Simulation summary

When rock-salt PbTe (Fm-3m) is calculated with DFT-PBE, the computed band gap is 0.83 eV. In the lab, PbTe (Fm-3m) shows a band gap of 0.3 eV (approximate).